First-principles data

compound	case	functional	remark	result
(101) face of alpha-cristobalite SiO₂ carrying 4.9 hydroxyls per square nanometre as single silanols	C atom (in a molecule with no bond to the surface; bonded to 2 H, C and P; one of 3 alike) of intact adsorbed PEt3, surface coverage 0.61 nm⁻²	HSE06 ΔSCF on r2SCAN+rVV10 geometries	not checked against measurements	core-level C 1s binding-energy shift (relative to C bonded to 2 H, C and P in gaseous PEt3) 0.17 eV
Ge(100)-(2×1), with one Cl on each dimer atom	C atom (in C8H24HfN4; bonded to 3 H and N; C-N 1.48 Å; one of 2 alike) of reacted Hf(NMe2)4 (turned into C8H24ClHfN4 (with Cl from the slab, on Ge)), coverage 0.78 per nm²	PBEsol ΔSCF on r2SCAN+rVV10 geometries	not checked against measurements; other products may be lower	carbon 1s core-electron binding-energy shift relative to C bonded to 3 H and N in gaseous Hf(NMe2)4, averaged over 8 such atoms -0.39 eV
bare Ru(0001)	C atom (bonded to H, 2 C and Co; C-C 1.46 Å, C-Co 2.11 Å) of intact adsorbed CoCp2, coverage 0.99 per nm²	PBEsol ΔSCF on r2SCAN+rVV10 geometries	not checked against measurements; may be in another magnetic state	work-function-corrected C 1s binding energy shift vs. C with 4 bonded H neighbours in CH₄ vapour (Φ of the adsorbate-free surface added) -0.52 eV
amorphous Al₂O₃ with 7.2 OH groups/nm²	C atom (in C2H5Zn; bonded to 3 H and C) of the adsorbed product of the step O-H* + ZnEt2 → O-ZnEt* + C2H6, surface coverage 0.90 nm⁻²	PBEsol ΔSCF on r2SCAN+rVV10 geometries	not checked against measurements; one small patch, and a learned potential made the glass; the surface is metastable, as it has a lower form; the product may have lower forms	core-level C 1s binding-energy shift relative to C bonded to 3 H and C in gaseous ZnEt2 -0.36 eV
a-HfO₂ with F coverage of 6.7 nm⁻²	C atom (bonded to 2 H, C and Al; C-C 1.54 Å, C-Al 2.01 Å) of intact adsorbed AlEt3, surface coverage 0.84 nm⁻²	PBEsol ΔSCF on r2SCAN+rVV10 geometries	not checked against measurements; one small patch, and a learned potential made the glass; the surface is metastable, as it has a lower form	ΔBE(C 1s) vs. C bonded to 2 H, C and Al in AlEt3(g) -0.54 eV
bixbyite (Ia-3) In₂O₃ with a hydroxylated (111) face carrying bridging OH at an areal density of 3.4 nm⁻²	C atom (in C9H24HfN3; bonded to 3 H and N; C-N 1.46 Å; one of 2 alike) of the adsorbed product of the step O-H* + Hf(NEtMe)4 → O-Hf(NEtMe)3* + HNEtMe, surface coverage 0.56 nm⁻²	HSE06 ΔSCF on r2SCAN+rVV10 geometries	not checked against measurements; the product may have lower forms	carbon 1s core-electron binding-energy shift relative to C bonded to 3 H and N in gaseous Hf(NEtMe)4, averaged over 4 such atoms -1.08 eV
clean Cu(111)	C atom (bonded to 3 H and O; one of 3 alike) of intact adsorbed SiMe(OMe)3, surface coverage 1.14 nm⁻²	PBEsol ΔSCF on r2SCAN+rVV10 geometries	not checked against measurements	core-level C 1s binding-energy shift (relative to C bonded to 3 H and O in gaseous SiMe(OMe)3, after adding the adsorbate-free surface's work function) -0.72 eV
bare Ir(111)	C atom (in C6H18N3Ti; bonded to 3 H and N; one of 6 alike) of the adsorbed product of the step Ti(NMe2)4 → Ti(NMe2)3* + NMe2*, coverage 0.98 per nm²	r2SCAN ΔSCF on r2SCAN+rVV10 geometries	not checked against measurements; the product may have lower forms	core-level C 1s binding-energy shift (relative to C bonded to 3 H and N in gaseous Ti(NMe2)4, a mean over 8 such atoms, after adding the adsorbate-free surface's work function) 0.03 eV; initial-state part of the C 1s shift (relative to C bonded to 3 H and N in gaseous Ti(NMe2)4, a mean over 8 such atoms, after adding the adsorbate-free surface's work function) 2.23 eV; final-state (screening) part of the C 1s shift (relative to C bonded to 3 H and N in gaseous Ti(NMe2)4, a mean over 8 such atoms, after adding the adsorbate-free surface's work function) -2.20 eV
bare cubic TaN(100), distorted	C atom (bonded to O and Co, and to Ta of the surface; one of 4 alike) of intact adsorbed dicobalt hexacarbonyl tert-butylacetylene, coverage 0.65 per nm²	RPBE ΔSCF on r2SCAN+rVV10 geometries	not checked against measurements; the thin slab distorts; the surface is metastable, as it has a lower form; a lower magnetic state wasn't used; partly dissociated, with a bond stretched by over 18%; the slab is probably too thin, so it may be 0.4 eV off	core-level C 1s binding-energy shift (relative to C bonded to O and Co in gaseous CCTBA, a mean over 6 such atoms, after adding the adsorbate-free surface's work function) -4.81 eV
clean β-Si₃N₄(101̄0) slab	C atom (bonded to 3 H and C) of intact adsorbed acetic acid, surface coverage 0.76 nm⁻²	HSE06 ΔSCF on r2SCAN+rVV10 geometries	not checked against measurements; at best metastable, as a reacted form is lower; a bond of the surface opens	BE(C 1s) − BE(C 1s, C bonded to 3 H and C in AcOH gas) -1.66 eV
gaseous butanol (BuOH)	C atom (bonded to 2 H and 2 C; C-C 1.52 Å), gas phase, single molecule	all-electron r2SCAN ΔSCF on r2SCAN+rVV10 geometries	-	C 1s CLS relative to C coordinated to 4 H in an isolated CH₄ molecule -0.46 eV
hydroxyl-covered wurtzite-type ZnO(0001) bearing 5.6 bridge-bonded OH groups per square nanometer	C atom (in C2H7GaNO; bonded to 3 H and N; one of 2 alike) of the adsorbed product of the step O-Ga(NMe2)2* + H2O → O-Ga(NMe2)(OH)* + HNMe2 (earlier: Ga(NMe2)3 monomer binds at O-H and loses NMe2 as HNMe2), surface coverage 0.92 nm⁻²	PBEsol ΔSCF on r2SCAN+rVV10 geometries	not checked against measurements; the slab has an unscreened polarization field; the product may have lower forms	core-level C 1s binding-energy shift (relative to C bonded to 3 H and N in gaseous Ga(NMe2)3) -2.26 eV